When tetragonal NaAgAl₂Se₄ (space group I4̄) is calculated with r²SCAN+rVV10, the mean atomic volume is 25.1 Å^3/atom.

We ran DFT (r2SCAN) on orthorhombic Zr₂Mn₂TlAl (space group Cmcm) and found that its mean atomic volume is 18.6 Å^3/atom.